Relaxed structures from a DFT study of a free-standing (100) film of 6 cation layers cut from polar orthorhombic (Pca21) Hf0.5Zr0.5O2; polar axis c, Hf and Zr in alternate planes, with 2 H2O taken up on each face per 26 Å² cell

They can include metastable forms, forms that only their symmetry keeps from distorting, and reference structures, such as a clean host or a free molecule. Many lattices were held, and may come from another functional. Learned potentials proposed many of the starting structures, and made any amorphous part.

A film (8 H, 6 Hf, 28 O and 6 Zr atoms), relaxed in r2SCAN+rVV10:
48
Lattice="5.0387 0 0 0 5.0614 0 0 0 32" pbc="T T F"
H 4.954 2.501 7.013
O 0.094 3.408 7.287
H 2.644 0.253 7.375
H 4.254 3.838 7.493
O 2.958 4.763 8.099
O 2.353 2.187 8.366
H 1.096 1.17 8.496
O 0.343 0.54 8.654
Zr 1.374 3.677 9.233
Hf 3.626 1.184 9.606
O 4.662 2.995 10.023
O 2.289 4.958 10.647
O 2.352 2.425 10.921
O 4.682 0.461 11.346
Zr 3.713 3.694 11.899
Hf 1.347 1.136 12.236
O 0.358 2.954 12.735
O 2.711 4.937 13.285
O 2.703 2.39 13.507
O 0.337 0.429 13.976
Zr 1.34 3.657 14.531
Hf 3.685 1.125 14.862
O 4.675 2.941 15.375
O 2.328 4.927 15.914
O 2.327 2.378 16.123
O 4.702 0.419 16.61
Zr 3.701 3.649 17.16
Hf 1.356 1.11 17.49
O 0.368 2.931 18.007
O 2.709 4.918 18.53
O 2.717 2.365 18.75
O 0.339 0.411 19.251
Zr 1.337 3.637 19.785
Hf 3.703 1.124 20.122
O 4.665 2.936 20.641
O 2.349 4.933 21.115
O 2.295 2.365 21.386
O 4.689 0.425 21.962
Zr 3.636 3.662 22.426
Hf 1.39 1.088 22.774
O 0.377 2.975 23.346
H 1.122 3.619 23.513
O 2.344 4.634 23.656
O 2.955 2.125 23.934
H 4.265 1.221 24.499
O 0.119 0.802 24.68
H 2.631 2.669 24.66
H 5.013 4.962 24.987
